Simulation summary

[r²SCAN with half a core hole] amorphous 1:1:4 indium-gallium-zinc oxide, O atom (neighbours Ga at 1.82 Å (which has 5 O), Zn at 1.91 Å (4 O), In at 2.10 Å (6 O)), defect-free, quenched sample 6, 1 eV broadening, energy scale calibrated to ZnO's measured peak (remark: such values missed their lab check; a learned potential made the glass): O K-edge absorption onset at a cross section of 0.25 Mb = 532.12 eV, O K-edge XAS intensity-weighted average energy (IWAE, 528–548 eV) = 539.05 eV, energy of the 1st of 4 peaks in the oxygen K-edge X-ray absorption spectrum = 535.1 eV, photon energy of O K-edge absorption peak 2 of 4 = 537.7 eV, photon energy at the 3rd of 4 O K-edge absorption maxima = 543.8 eV, energy of the 4th of 4 peaks in the oxygen K-edge X-ray absorption spectrum = 547.4 eV